{"compound": "Si(OSiH₃)(OH)₂-OH cluster (model of SiO₂) at the intermediate of its aqueous Si-O bond cleavage by water with help from H₃PO₄", "system": "3 further explicit waters, etchant at 1 mol/L, associative path; at this point: adduct", "method": "ωB97M-V/SMD//B3LYP-D4", "Si-O Wiberg bond order (bond to the leaving group)": 0.40, "intrinsic atomic orbital charge on the central Si [e]": 1.90, "intrinsic atomic orbital charge on the leaving O [e]": -0.69}
{"compound": "second transition state in the aqueous cleavage of the Si-O bond of Si(CH2CH2CF3)(CH3)2-OSiH3 (a cluster model of a silylated oxide or low-k film) by water", "system": "3 further explicit waters, in pure water, associative path; at this point: Si-O breaks and H transfer", "method": "ωB97M-V/SMD//B3LYP-D4", "Si-O Wiberg bond order (bond to the leaving group)": 0.29, "intrinsic atomic orbital charge on the central Si [e]": 1.54, "intrinsic atomic orbital charge on the leaving O [e]": -1.03}